{"formula": "wurtzite AlN with Y on 33.3% of the cation sites", "case": "(0001) film at -3% biaxial strain, one quasi-random Al32Y16N48 cell, single domain", "xc": "DFT-LDA", "remark": "the same calculation in r2SCAN+rVV10 missed its lab check", "d33,f along the film normal [pm/V]": 5.36}
{"formula": "gaseous GeCl3(OtBu)", "case": "name: (tert-butoxy)trichlorogermane", "xc": "ωB97X-D3(BJ)", "q_Hirshfeld(Ge) [e]": 0.48, "Hirshfeld charge per Cl atom [e]": -0.12, "OtBu Hirshfeld charge [e]": -0.11}
{"formula": "α-cristobalite SiO2(101) with 4.9 single silanols per nm²", "case": "band of the C-H stretch of CH2 bonded to C and N (the higher in wavenumber of 2 such; one mode per cell) at the reacting site after the step O-H* + Hf(NEtMe)4 → O-Hf(NEtMe)3* + HNEtMe, 1.6 nm² cell", "xc": "r2SCAN+rVV10", "remark": "the product may have lower forms", "average length of the stretching bonds [Å]": 1.097, "bond-parallel Cartesian force constant k∥ between the two bonded atoms [eV/Å²]": 28.5}
{"formula": "Si dangling bond (backed by two Si and one O) with added Cl near the interface of La-doped HfO2/SiO2 on Si(001)", "case": "0.4 Å inside the Si from interface 4, where its bottom (001) surface meets SiO2", "xc": "HSE06 hybrid DFT", "remark": "one site in one model", "total spin magnetisation in charge state 0 [μ_B]": 0.00, "shortest bond length of the Cl atom, to Si, charge state 0 [Å]": 2.045, "IAO charge on the chlorine atom (q = 0) [e]": -0.28}
{"formula": "amorphous Al2O3 layer between (001)-oriented TaN electrodes with an additional 4.8 oxygen atoms per square nanometre", "case": "O atom (bonded to 3 Al at 1.74 to 1.84 Å; 4.3 Å into the amorphous Al2O3 from the electrode's outer plane) in a stack", "xc": "PBEsol ΔSCF on r2SCAN geometries", "remark": "atoms' shifts narrowly missed their lab check; one small model of the interface; the stack has a lower, rebuilt form; the shift's zero is unsure by a few tenths of an eV", "ΔEB(O 1s) relative to the a-Al2O3 average taken 3–5.5 Å from the metal electrode [eV]": -0.60, "initial-state O 1s CLS relative to the average line 3 to 5.5 Å into the amorphous Al2O3 from the metal [eV]": -0.69, "total minus initial-state O 1s core-level shift (both relative to the mean line in amorphous Al2O3 at 3 to 5.5 Å from the metal) [eV]": 0.09}
{"formula": "gaseous CoF(OH)", "case": "name: fluoro(hydroxo)cobalt", "xc": "ωB97X-D3(BJ)", "d(Co–F) [Å]": 1.755, "d(Co–O) [Å]": 1.759, "F–Co–O angle [degrees]": 174}
{"formula": "splitting of surface-bound HCl into adsorbed chlorine and hydrogen atoms on W(110)", "xc": "harmonic transition-state theory on optB88-vdW//rev-vdW-DF2", "remark": "the same calculation in rev-vdW-DF2 missed its lab check on barriers; the saddle is mainly another motion than the bond's breaking", "log10 of the site-normalized backward rate constant in s⁻¹ at unit coverages, 300 °C": -5.7, "reactive sticking coefficient at 300 °C (log10)": 0.0}
{"formula": "surface reaction O2(ad) → 2 O(ad) on Ir(111) with coadsorbed acetylacetonate (acac) at 1.9 nm⁻²", "case": "1.61 nm² cell, acac: acetylacetonate", "xc": "RPBE//rev-vdW-DF2", "remark": "the barrier may be too high, as the path starts above the reactants' lowest state; any barrier to entering the layer is left out; the top lies below the separated reactants or products", "apparent activation energy relative to the gas-phase reactant [eV]": -0.92}
{"formula": "zinc-blende InP", "sg": "F-43m, #216", "case": "Sc substituting for In, 1 × 10²⁰ neutral defects per cubic centimeter", "xc": "r2SCAN + T-matrix and Boltzmann transport", "remark": "this method missed its lab check", "average defect scattering rate of 0.5 THz phonons from the force-constant difference alone [ns⁻¹]": 0.053, "average defect scattering rate of 1 THz phonons from the force-constant difference alone [ns⁻¹]": 1.2, "average defect scattering rate of 1.5 THz phonons from the force-constant difference alone [ns⁻¹]": 11, "average defect scattering rate of 2 THz phonons from the force-constant difference alone [ns⁻¹]": 22, "average defect scattering rate of 3 THz phonons from the force-constant difference alone [ns⁻¹]": 6.9}
{"formula": "unsupported 5-cation-layer ZrO2 (111) slab cleaved from the centrosymmetric orthorhombic Pbcn phase", "case": "indexing cell 5.0 Å × 5.6 Å × 5.2 Å, H2O uptake of 2 per 48 Å² per side", "xc": "one-shot HSE06 on r2SCAN+rVV10 orbitals and geometries", "remark": "not checked against measurements; the Pbcn crystal isn't quite a minimum; it may have no barrier to the lower form; sensitive to the arrangement of H; only metastable", "ΔIP vs. bare film (bulk VBM reference, mean of both surfaces) [eV]": 0.08}
{"formula": "gas-phase reaction Ni(acac)2 + H2O → Ni(OH)(acac) + Hacac", "case": "acac: acetylacetonato", "xc": "ωB97M(2)//PBE0-D3(BJ)", "remark": "not checked against measurements; a ground state's spin is unsure", "enthalpy change of the reaction at 298 K [kJ/mol]": 147.2}
{"formula": "alpha-Al2O3", "case": "interstitial Rh atom, spin-polarized, total moment 1 μB at charge state +2 and 2 μB at charge state +1", "xc": "HSE06 hybrid DFT", "remark": "such energies were too low in their lab check", "photon energy of vertical emission on electron capture at charge +2, if radiative [eV]": 2.48, "vertical photoionization energy for electron emission from charge state +1 [eV]": 5.73, "vertical emission energy for radiative capture of a hole by the defect in charge state +1 [eV]": 2.38, "vertical photoionisation energy for hole release from charge state +2 [eV]": 5.63}
{"formula": "Sc", "sg": "P63/mmc, #194", "case": "extrinsic (extra-plane) stacking fault on (0001)", "xc": "LDA on r2SCAN geometries", "remark": "not checked against measurements", "fault energy per unit area [mJ/m²]": 235}
{"formula": "HfO2 with the monoclinic P21/c structure and 6.25% cationic substitution by Sn", "case": "polar-phase (111) in-plane lattice, ε∥ = +2%, this phase in its lowest-energy epitaxial orientation, single quasirandom Hf30Sn2O64 supercell", "xc": "HSE06 on r2SCAN+rVV10 geometries", "remark": "not checked against measurements", "calculated band-gap energy (counting any defect levels) [eV]": 5.6}
{"formula": "added Pb atom in a-SiCN:H (H content 39 at.%)", "case": "defect charge 0, energetically preferred site of each cell, arithmetic mean over cells", "xc": "r2SCAN meta-GGA", "remark": "not checked against measurements; the glass is a bond-switching model", "solution energy relative to bulk Pb [eV]": 1.22, "solution energy with a gas-phase Pb atom as reference [eV]": -1.59}
{"formula": "Pt adatom on freestanding monolayer buckled arsenene", "xc": "r2SCAN+rVV10 + spin-orbit coupling", "remark": "depends on the cell's size; the same atoms are lower as another defect; such values missed their lab check", "(0/+) donor level above the valence band [eV]": -0.29, "(0/+) donor level below the conduction band [eV]": 2.09, "ε(+1/0) vs. vacuum [eV]": -5.84}
{"formula": "Re", "sg": "P63/mmc", "case": "I2 stacking fault on (0001), under 3% tensile strain along the plane's normal, counting the work against that constant stress", "xc": "r2SCAN meta-GGA", "remark": "rough", "expansion normal to the fault plane [Å]": 0.02}
{"formula": "gas-phase dissociative ionization e⁻ + SiF2(NMe2) → SiF2 + NMe2⁺ + 2 e⁻", "xc": "r2SCAN-D4//ωB97X-D3(BJ)", "remark": "not checked against measurements; a ground state's spin is unsure; the ion is taken intact, though it has a lower isomer", "reaction threshold energy from thermochemistry at 0 K [eV]": 10.78}
{"formula": "the gas-phase ion-pair formation e⁻ + SiMe3(dmae) → SiMe3⁻ + dmae⁺ (rearranged) + e⁻", "case": "dmae: 2-dimethylaminoethoxo", "xc": "r2SCAN-D4//ωB97X-D3(BJ)", "remark": "not checked against measurements", "reaction threshold energy from thermochemistry at 0 K [eV]": 9.04}
{"formula": "a free-standing (101) film of 4 cation layers cut from anatase (I41/amd) TiO2", "case": "2×1 cell, with 2 HCl taken up on each face per 39 Å² cell", "xc": "r2SCAN+rVV10", "remark": "not checked against measurements; sensitive to the arrangement of H; the k-mesh can miss a band edge", "χ (bulk CBM, two-surface average) [eV]": 5.91}
{"formula": "beta-Mo2N", "case": "at the r2SCAN equilibrium geometry", "xc": "r2SCAN + spin-orbit coupling + Boltzmann transport with a constant relaxation time", "remark": "the same calculation in r2SCAN missed its lab check on Hall coefficients for a constant mean free path; the lattice has imaginary phonons at 295 K in one or more functionals", "ordinary Hall coefficient R0 at 295 K in a weak field parallel to a (negative for electron-like carriers) [×10⁻¹⁰ m³/C]": -0.997, "low-field ordinary Hall coefficient RH at 295 K for B ∥ c [×10⁻¹⁰ m³/C]": -1.30, "low-field ordinary Hall constant at 295 K, averaged over field directions (positive if hole-like) [×10⁻¹⁰ m³/C]": -1.10}
{"formula": "isolated slab with 5 metal-atom layers built from bulk P42/nmc HfO2 in the (110) orientation", "case": "indices in the a, b, c = 3.6, 3.6, 5.2 Å setting, adsorbate-free, no symmetry breaking allowed", "xc": "one-shot HSE06 on r2SCAN+rVV10 orbitals and geometries", "remark": "this method missed its lab check; keeps its phase only while its symmetry is held; the k-mesh can miss a band edge", "ionisation energy I from bulk Ev (mean of top and bottom faces) [eV]": 8.99}
{"formula": "Si-I", "case": "substitutional Tl dopant, spin-polarized, total moment 1 μB at charge state 0 and 0 μB at charge state -1", "xc": "HISS", "remark": "from an extrapolated curve; such barriers missed their lab check, and real ones can be far lower", "Marcus electron-capture barrier, q = 0 [eV]": 1.30, "classical barrier for hole capture at charge state -1 (configuration-coordinate diagram) [eV]": 0.05, "Marcus barrier for hole capture in charge state -1 [eV]": 0.02}
{"formula": "bare Ru(0001)", "case": "reaction HfCp(NMe2)3 → C11H22HfN3* + H* (by C-H scission; HfCp(NMe2)3 = (cyclopentadienyl)tris(dimethylamido)hafnium) at a full inhibitor layer of methanethiol (bound by MeSH → CH3S* + ½ H2; 6.3 per nm²), less one molecule per cell,, 1.57 nm² cell, gas at 10 Pa", "xc": "transition-state theory on optB88-vdW//r2SCAN+rVV10", "remark": "not checked against measurements; the inhibitors move aside, over an unknown barrier; with estimated vibrations", "Arrhenius parameter Ea for the rate constant from the adsorbed state at 250 °C [eV]": 0.63, "log10(k/s⁻¹) from the adsorbed state at 250 °C": 2.2, "log10 of the back-reaction rate constant in s⁻¹ at 250 °C": 9.6, "log10 of the reactive uptake coefficient at 250 °C": -9.5}
{"formula": "beta-Si3N4", "sg": "P63/m", "case": "P on N's site, on the N site with 3 Si neighbours at a mean 1.73 Å, net spin 0 μB at charge +2 and 1 μB at charge +1", "xc": "HISS", "remark": "one charge is never the lowest (negative U); such values missed their lab check", "emission FWHM at 0 K for electron capture in charge state +2 [eV]": 0.64}
{"formula": "initially clean Cu(111) after adsorption of 1.5 S atoms per nm²", "case": "removal of one surface atom as Cu(g), surface unit cell of 0.66 nm²", "xc": "RPBE//r2SCAN+rVV10", "remark": "not checked against measurements; an upper bound", "energy of removal at the most favourable site found, using surface ligands where any are needed [eV]": 3.55}
{"formula": "Pd2BiO4", "sg": "P-1, #2", "case": "r2SCAN-relaxed structure, a < b < c", "xc": "LAK + Boltzmann transport with a constant mean free path", "remark": "not checked against measurements; it has a gap, or nearly one, in some functional, so may be no metal", "transverse ordinary magnetoresistance Δρ/ρ0 (three-axis mean, B × mean free path = 100 T·nm) [%]": 1.8, "transverse ordinary magnetoresistance Δρ/ρ0 (three-axis mean, B × mean free path = 1000 T·nm) [%]": 52, "relative resistivity change from orbital motion in a longitudinal magnetic field, averaged over three axes at Bℓ = 100 T nm [%]": 0.93, "relative resistivity change from orbital motion in a longitudinal magnetic field, averaged over three axes at Bℓ = 1000 T nm [%]": 20}
{"formula": "rutile SnO2", "sg": "P42/mnm", "case": "Os on Sn's site, charge +2", "xc": "r2SCAN meta-GGA", "remark": "such values missed their lab check", "initial-state O 1s core-level binding-energy shift relative to the perfect crystal, averaged over 2 atoms 1.9 Å from the defect center [eV]": 2.14, "initial-state O 1s core-level binding-energy shift relative to the perfect crystal, averaged over 4 atoms 2.0 Å from the defect center [eV]": 1.58, "initial-state O 1s core-level binding-energy shift relative to the perfect crystal, averaged over 4 atoms 3.6 Å from the defect center [eV]": 0.58, "initial-state O 1s core-level binding-energy shift relative to the perfect crystal, averaged over 2 atoms 4.6 Å from the defect center [eV]": 0.84}
{"formula": "low-density a-SiO2 with one extra Na atom", "case": "defect charge 0, energetically preferred site of each cell, arithmetic mean over cells", "xc": "PBEsol on r2SCAN geometries", "remark": "not checked against measurements; the glass is a bond-switching model; charge or spin leaves the guest in some cells", "solution energy relative to bulk Na [eV]": 0.75, "solution energy with a gas-phase Na atom as reference [eV]": -0.41}
{"formula": "AlN (wurtzite), Ga content 8.33% and Gd content 8.33% of cation sites", "case": "cell and ions relaxed to zero stress, single Al40Ga4Gd4N48 SQS cell", "xc": "r2SCAN+rVV10", "remark": "not checked against measurements", "unit-cell edge length a [Å]": 3.170, "c-axis lattice constant [Å]": 5.066}
{"formula": "gaseous WF5(OSiMe3)⁻", "case": "doublet, anion of: pentafluoro(trimethylsiloxo)tungsten", "xc": "ωB97X-D3(BJ)", "q_Hirshfeld(W) [e]": 0.70, "Hirshfeld q_min(F) [e]": -0.30, "most positive Hirshfeld charge on a single F atom [e]": -0.25, "Hirshfeld charge on the trimethylsiloxo ligand [e]": -0.28, "Hirshfeld Nα − Nβ for the W atom": 0.79, "lowest Hirshfeld spin population among the fluorine atoms": 0.00}
{"formula": "LuCu2Si2", "sg": "I4/mmm", "case": "r2SCAN structure", "xc": "HSE06 + Boltzmann transport with a constant mean free path", "remark": "the same calculation in r2SCAN missed its lab check", "ordinary Hall coefficient R0 at 295 K in a weak field parallel to a (negative for electron-like carriers) [×10⁻¹⁰ m³/C]": 2.40, "low-field ordinary Hall coefficient RH at 295 K for B ∥ c [×10⁻¹⁰ m³/C]": 0.804, "low-field ordinary Hall constant at 295 K, averaged over field directions (positive if hole-like) [×10⁻¹⁰ m³/C]": 1.87}